Computed values

* mercury zinc cobalt fluoride HgZnCoF₆ in P3̄1c: r2SCAN+U mh* (ab plane) 20 m_0, hole effective mass along c 18 m_0
* C₄H₄CdCl₂N₆ in C2/c: r2SCAN+rVV10 Pugh ratio (K/G) 2.41, longitudinal wave speed cL 3.42 km/s, transverse acoustic velocity 1.77 km/s, Debye sound velocity vD 1.98 km/s, ΘD 251 K, κ_min 0.70 W m-1 K-1
* NaCdInCl6 in P-31c: r2SCAN+rVV10 shifted to the HSE06 gap refractive index for 589 nm light polarised normal to the c axis 1.81, refractive index at 589 nm for light polarized along c 1.79
* Ti-Ir-Zn compound TiIrZn₂ in Pmmn: DFT-r2SCAN rigidity modulus 67.6 GPa, E 179 GPa, negative ratio of transverse to axial strain 0.32, density 10.8 g/cm³, bulk modulus −V(∂P/∂V) 166 GPa, universal anisotropy index A^U 0.28
* YAgGa2Al in I-4m2: DFT-r2SCAN λ_dip (reflectance) 410 nm, reflectivity at the dip 48 %
* Sc-Ru compound ScRu₂ in Fd3̄m: DFT-r2SCAN second-order elastic constant C11 230 GPa, second-order elastic constant C12 187 GPa, second-order elastic constant C44 70.9 GPa
* barium tin arsenide Ba₅Sn₂As₆ in Pbam: r2SCAN+rVV10 shifted to the HSE06 gap theoretical absorption onset relative to the band gap 0.28 eV, threshold energy for direct absorption of 10 per micrometer 1.84 eV, direct optical absorption coefficient α at λ = 589 nm 14 per μm, ideal solar cell efficiency η (thickness L = 0.5 μm, direct absorption) 13.5 %
* CuAl2(SeO3)4 in P21/c: DFT-HSE06 theoretical lowest direct bandgap 4.03 eV
* Mg₇FeSi₄O₁₆ in P1̄: r2SCAN+U rigidity modulus 79.7 GPa, E 199 GPa, negative ratio of transverse to axial strain 0.25, density 3.38 g/cm³, bulk modulus −V(∂P/∂V) 130 GPa, universal anisotropy index A^U 0.21
* Sc3TiIn4 in P4/mmm: DFT-r2SCAN mean atoms-in-molecules (AIM) basin volume for Sc 13.8 Å3, mean atoms-in-molecules (AIM) basin volume for Ti 14.4 Å3, mean atoms-in-molecules (AIM) basin volume for In 29.0 Å3
* neodymium cobalt phosphide NdCo₅P₃ in Pnma: DFT-r2SCAN E_form -0.7 eV per atom
* Ca₅Ge₅Si₂ in C2/m: DFT-r2SCAN mean ε2 over 800–2500 nm (interband only, no Drude term) 19